First-principles data

Formula & Space group & Case & Theory & Result \\
\hline
La6MoO12 & R-3, rhombohedral & +0.75% biaxial strain in the (10-10) plane & MACE-MPA-0 (machine-learned potential) & strain energy per atom 0.991 meV per atom; avg. in-plane stress (+ = tension) 1.287 GPa \\
Bi2Cs2O5 & P1, triclinic & -2.25% uniaxial strain along [100] & BEEF-vdW & cell volume per atom 25.2 Å3/atom \\
HfO8Sn3 & P-4m2, tetragonal & -0.5% uniaxial strain along [001] & hybrid DFT (HSE06) & theoretical band-gap energy 4.01 eV \\
ClSeY & Pmmn, orthorhombic & - & DFT (LDA) & theoretical band-gap energy 2.17 eV \\